Simulation summary

TiC (Fm-3m), H bound to the C vacancy, H coordinated by 6 Ti
functional: r2SCAN
Bader charge on H: -0.69 e
hydrogen atomic volume V from Bader partitioning: 7.6 Å³

wurtzite Ga0.75Sc0.25N with Al on 33.3% of the cation sites, stress-free, one quasi-random Ga20Al16Sc12N48 cell
functional: HSE06 on r2SCAN+rVV10 geometries
remark: this method missed its lab check
computed band gap Eg (counting any defect levels): 4.3 eV

aqueous conversion of [Fe(H3SiO4)2(H2O)4]⁺ (octahedral, sextet, ligand bound by 2 O, protonated at O ×6) to [Fe(H3SiO4)2(H2O)3]⁺ (trigonal bipyramidal, sextet, ligand bound by 2 O, protonated at O ×6), balanced by liquid water; ligand, in any protonation state: silicate
functional: PBE0-D3(BJ)/SMD//B3LYP-D4 with no outer waters
remark: not checked against measurements
standard Gibbs energy difference (products − reactants) at 25 °C: 0.2 kJ mol⁻¹

first intermediate in the aqueous cleavage of the Si-N bond of Si(NH2)2F-NHSiH3 (a cluster model of silicon nitride) by F⁻, 4 further explicit waters, etchant at 1 mol/L, associative path; at this point: adduct
functional: B3LYP-D4/C-PCM
Si(central)–N(leaving) bond length: 1.764 Å
Si-O bond length (entering group): 1.872 Å
new bond–leaving group bond angle: 91 °

gaseous Rh(SiCl3)Cl2
functional: r2SCAN-D4//ωB97X-D3(BJ)
remark: a ground state's spin is unsure
singlet–triplet splitting E(T) − E(S): -6.6 kJ mol⁻¹

bare Cu(111), reaction Hf(OtBu)4 → C16H35HfO4* + H* (by C-H scission; Hf(OtBu)4 = tetrakis(tert-butoxo)hafnium), 1.48 nm² cell
functional: RPBE//r2SCAN+rVV10
remark: r2SCAN+rVV10 missed its lab check on barriers
activation barrier relative to the adsorbed state: 1.53 eV
transition-state energy relative to the separated reactants: 4.22 eV

α-quartz SiO2 (P3221), P substitutional on O (P(O)), defect charge -1, C1 point symmetry
functional: RPBE at r2SCAN's lattice
average distance between the defect P atom and 2 neighboring Si atoms: 2.100 Å

anatase TiO2 (I41/amd), Mg on Ti's site next to interstitial H, charge -1, atom: Mg with 6 O at 1.99 to 2.13 Å, part of the defect
functional: PBEsol ΔSCF on r2SCAN geometries
remark: such values missed their lab check, which had only other elements; the frozen core may make Mg's shifts 10 to 20% too large
Mg 2p core-level binding energy shift relative to substitutional Mg on the Ti site in charge state -2: 0.20 eV

aqueous HCl + Sn(OH)3(NHSn(OH)3) reaction that gives Sn(OH)3(NH2) + SnCl(OH)3, 1 M undissociated species in pure water, implicit solvent only
functional: ωB97M-V/SMD//B3LYP-D4
remark: checked against only a few measurements
ΔG at 25 °C: -72.8 kJ mol⁻¹
Eel(products) − Eel(reactants): -65.6 kJ mol⁻¹

an isolated pair of neutral Zn and Nb atoms, lowest electronic state found, classical scattering by the repulsive part of the potential, Zn striking Nb at rest, by laboratory energy
functional: scalar-relativistic r2SCAN
remark: not checked against measurements
Sn at 170 eV: 339 eV Å²
Sn at 511 eV: 627 eV Å²
Sn at 1704 eV: 1160 eV Å²
Sn at 5111 eV: 1870 eV Å²

HF on pristine cubic (bixbyite) In2O3(111), coverage 0.56 per nm², reacted: split into F (on In) and H (on O), 1 F-H bond opened
functional: rev-vdW-DF2//r2SCAN+rVV10
remark: not checked against measurements; other products may be lower
reactive adsorption energy from the gas (negative if exothermic): -1.85 eV

SiC (polytype 3C, space group F-43m, dopant As, Si-site dopant occupancy 3.7%, concentration 1.8×10²¹ cm⁻³), neutral dopants arranged periodically, fixed undoped r2SCAN cell, without spin-orbit interaction
functional: TASK on r2SCAN geometries
remark: not checked against measurements
electron Fermi energy referenced to the conduction band edge: 0.754 eV

the product complex of the gas-phase oxygen transfer MoO2Cl2 + CO → MoOCl2 + CO2, singlet
functional: r2SCAN-D4//ωB97X-D3(BJ)
remark: not checked against measurements; spin-contaminated
ΔH(298 K) relative to separated reactants: 71.7 kJ mol⁻¹

amorphous Al2O3 surface bearing 7.2 OH groups per nm², reaction [C2H3O2]* + AlMe3 → Me* + [C2H3O2]AlMe2* (AlMe3 = trimethylaluminium) at a full inhibitor layer of acetic acid (bound by AcOH + OH* → C2H3O2* + H2O; 5.4 per nm²), less one molecule per cell,, surface cell area 1.11 nm²
functional: r2SCAN+rVV10
remark: one patch of a glass that a learned potential made; the reference layer relaxed to a lower form; the slab has a lower form
reacting Al-O distance at the transition state (shorter of two): 1.93 Å
TS Al···O distance, longer reacting contact: 2.04 Å
reacting C-Al distance at the transition state (shorter of two): 2.07 Å
TS C···Al distance, longer reacting contact: 2.56 Å

gas-phase addition of H2 to CrO2Cl2 to form Cr(OH)2Cl2
functional: CCSD(T)//ωB97X-D3(BJ)
remark: not checked against measurements
enthalpy change of the reaction at 298 K: -180.8 kJ mol⁻¹

zincblende InP, P vacancy defect (Vac(P)), M_tot = 1 μ_B at q = +2, M_tot = 0 μ_B at q = +1
functional: HSE06
remark: one charge is never the lowest (negative U); from an extrapolated curve; such values missed their lab check
structural relaxation energy of the q = +2 state from the atomic positions of the q = +1 state: 0.66 eV

wurtzite AlN with Mg on 25% of the cation sites and Zr on 25% of the cation sites, with the dopants filling adjacent basal planes in turn, stress-free, Al24Mg12Zr12N48 cell
functional: r2SCAN+rVV10
remark: this method missed its lab check
in-plane optical dielectric constant (perpendicular to c): 5.33
ε∞ (E ∥ c): 5.29

SrBi3 (Pm-3m), after r2SCAN structural relaxation
functional: LAK + Boltzmann transport with a constant mean free path
remark: the same calculation in r2SCAN missed its lab check; without dispersion, so weakly bound layers or chains may lie too far apart
ordinary low-field Hall coefficient RH at 295 K (negative for electrons): 1.27 ×10⁻¹⁰ m³/C

TiSi (Pnma), F trapped at a vacancy of Ti, F next to 3 Ti and 3 Si
functional: r2SCAN+rVV10 on rescaled r2SCAN geometries
remark: not checked against measurements
interstitial F–vacancy binding energy without zero-point correction (positive = attractive): 1.44 eV
F–vacancy binding energy (relative to interstitial F, positive for attraction, with r2SCAN ZPE correction): 1.46 eV

Ti(N(CH3)2)4 adsorbed on Si-terminated C49-TiSi2(021) (axes a < c < b)
functional: detailed balance with unit sticking on r2SCAN+rVV10//rev-vdW-DF2
remark: the same calculation in rev-vdW-DF2 missed its lab check on binding energies
common logarithm of the desorption rate coefficient k_des in s⁻¹ at 200 °C: 3.0
common logarithm of the desorption rate coefficient k_des in s⁻¹ at 300 °C: 6.6
common logarithm of the desorption rate coefficient k_des in s⁻¹ at 400 °C: 9.0

the gas-phase dissociative ionization e⁻ + Si(vinyl)Cl2 → Si(vinyl)Cl + Cl⁺ + 2 e⁻
functional: r2SCAN-D4//ωB97X-D3(BJ)
remark: not checked against measurements
thermodynamic threshold (T = 0 K): 16.58 eV

a single Co adatom on Co(0001) with Ti in a quarter of its top layer
functional: transition-state theory on RPBE
remark: not checked against measurements; the added element's arrangement is assumed; the prefactor is assumed, and may be tenfold off
site-exchange rate per path with a top-layer atom, 25 °C: 1.7e-09 s⁻¹
site-exchange rate per path with a top-layer atom, 100 °C: 3.4e-05 s⁻¹
site-exchange rate per path with a top-layer atom, 250 °C: 2.7 s⁻¹
site-exchange rate per path with a top-layer atom, 400 °C: 1400 s⁻¹

reaction IrO(cod)* → Ir(cod)* + O* on Ir(211), cod: 1,5-cyclooctadiene
functional: RPBE//rev-vdW-DF2
reaction barrier measured from the adsorbed reactant: 0.22 eV

Al5W (P6322), W-on-Al antisite (W(Al)), Wyckoff multiplicity 6, site symmetry .2.
functional: r2SCAN
relaxation volume V_rel calculated with a supercell of 216 lattice sites: 1.6 Å³

dissociation of ZrF3(OH)⁻ into ZrF2(OH) and F⁻ in the gas phase
functional: ωB97M-V//ωB97X-D3(BJ)
remark: not checked against measurements
dissociation energy at 0 K: 3.57 eV

breakdown of CH3N(C)CH already adsorbed on rhodium (111) into CH3NC* and CH*
functional: RPBE//rev-vdW-DF2
remark: not checked against measurements
ΔE_rxn (species adsorbed separately): -0.84 eV

amorphous In-Ga-Zn oxide (In:Ga:Zn = 3:1:2), In atom (bonded to 5 O at 2.04 to 2.29 Å), defect-free, quenched sample 2
functional: r2SCAN
remark: such values missed their lab check, which had only other elements; a learned potential made the glass
¹¹⁵In C_Q: 212 MHz
quadrupolar asymmetry parameter ηQ: 0.83

Si(100)-(2×1), with one H on each dimer atom, band of the symmetric B-Cl stretch of Cl bonded to B (mixed with the motion of the slab's own bonds; Si-B stretch of B bonded to two Cl and Si; one mode per cell) at the reacting site after the step Si-H* + BCl3 → Si-BCl2* + HCl, 1.2 nm² cell
functional: r2SCAN+rVV10
remark: the product may have lower forms; less sure, as it couples to atoms that were held
vibrational frequency in the harmonic approximation: 443 cm^-1

gas-phase dissociative ionization e⁻ + BMe3(NMe3) → BMe3 + NMe3⁺ + 2 e⁻
functional: ωB97M-V//ωB97X-D3(BJ)
remark: not checked against measurements
thermodynamic threshold (T = 0 K): 8.38 eV

gas-phase reaction CoCp(CO) + SiH3NHSiH3 → CoH(N(SiH3)2)Cp(CO), second reactant: a molecular model of an imide bridge; surface modeled: silicon nitride
functional: r2SCAN-D4//ωB97X-D3(BJ)
remark: not checked against measurements
enthalpy change of the reaction at 298 K: -20.8 kJ mol⁻¹

Ca5Pt2 (C2/c), r2SCAN structure, axes b < c < a
functional: PBEsol + Boltzmann transport with a constant relaxation time
remark: the same calculation in r2SCAN missed its lab check on Hall coefficients for a constant mean free path
ordinary ⟨RH⟩ (295 K, B → 0, orientation average): -3.10 ×10⁻¹⁰ m³/C

cyclic C(CH3)CH2CH2CHCH adsorbed on the Pt(111) surface
functional: rev-vdW-DF2
remark: this method missed its lab check
ΔEf [CH4(g)/H2(g) reference]: 3.86 eV